| Formula | Symmetry | Theory | Product of resistivity and electron mean free path along the least favourable axis [×10⁻¹⁶ Ω m²] |
|---|---|---|---|
| Ca6MgZn2 | Immm | r2SCAN | 24.3 |